Calculated properties

With r2SCAN+U, we obtain for KLiNi2O4 (Cmcm) a magnetic moment of 0.0 μB per atom.
With r2SCAN+rVV10, we obtain for CO$_2$ (carbon dioxide) (#64) a magnetic moment of 0.0 μB per atom.
With r2SCAN meta-GGA, we obtain for V$_2$OsSi (#40) a magnetic moment of 0.0 μB per atom.
Calculations on KFe4GeO8 (P3) with r2SCAN meta-GGA yield a magnetic moment of 0.6 μB per atom.
Calculations on FeVTe (#216) with DFT (PBEsol) yield a magnetic moment of 0.3 μB per atom.
With r2SCAN+rVV10, we obtain for NbNTe (#129) (remark: the magnetic order is undecided) a magnetic moment of 0.1 μB per atom.
Calculations on NiTeS (C2/m) with r2SCAN meta-GGA yield a magnetic moment of 0.0 μB per atom.
Calculations on Gd$_2$Zr$_2$O$_7$ (gadolinium zirconate) (#227) with r2SCAN meta-GGA yield a magnetic moment of 0.0 μB per atom.
With DFT (PBE), we obtain for Rb2AuBi (Cmcm) a magnetic moment of 0.0 μB per atom.
Calculations on trigonal platinum dibismuthide (#157) with r2SCAN meta-GGA yield a magnetic moment of 0.0 μB per atom.
With HSE06 hybrid DFT, we obtain for LuSiNS$_2$ (#4) a magnetic moment of 0.0 μB per atom.
With r2SCAN meta-GGA, we obtain for YSbOSe$_2$ (#12) a magnetic moment of 0.0 μB per atom.